crystal, symmetry, case, method, remark, result, experimental value
orthorhombic Mn2AuPdNi4, "Pmmm, no. 47", -, DFT-PBEsol, -, net moment 1.2 μB/atom, -
NiRu2, P-3m1, -, DFT-PBEsol, -, elastic constant C33 552.1 GPa; elastic constant C44 121.0 GPa; Poisson's ratio (Hill average) 0.287; longitudinal speed of sound in a polycrystal 6.487 km/s; transverse speed of sound in a polycrystal 3.548 km/s; elastic Debye temperature 506.6 K, -
tetragonal Sr3Ti2SnO9, "P4/mmm, no. 123", -, DFT-PBE, without LO-TO splitting, top optical phonon 761 cm-1, -
In3Ga2AlN6, P3m1, -, PET-OMat-S (machine-learned potential), -, energy of formation -0.3 eV/atom, -
tetragonal bismuth orthotantalate, "I-4m2, no. 119", at p = 5 GPa, DFT-PBE, -, calculated band gap 1.7 eV, BiTaO4 (phase not stated) at ambient pressure: band gap 2.7 eV
hexagonal InGaS2, "P-6m2, no. 187", "+4.5% (0001) biaxial strain, out-of-plane dimension fixed", r²SCAN+rVV10, -, calculated smallest direct gap 0.829 eV, -
zinc blende SiGe, -, -, PW91, -, volume 22 Å³/atom, -
ZrNBr, -, "sheet, -2% biaxial strain in its plane", TPSS, -, ionization energy 6.2 eV, -
8H-zinc(II) sulfide, -, at p = 6 GPa, DFT-PBEsol, -, change in volume -6.341 %, -
tetragonal CoNiCuAl, "I-4m2, no. 119", -, DFT (r2SCAN), -, density of states within about 0.2 eV of the Fermi level 0.792 states/eV per atom; mean Fermi velocity 3.781 10⁵ m/s; spin polarisation near the Fermi level -56.94 %; largest spin moment on one atom 1.548 μB, -
rhombohedral Li2BiNbO6, "R-3, no. 148", -, CHGNet 0.3.0 (machine-learned potential), -, volume 12 Å³/atom, -
trigonal CuGeAl2Se5, "P3m1, no. 156", -, LDA+SOC, -, calculated band gap 0.0 eV, -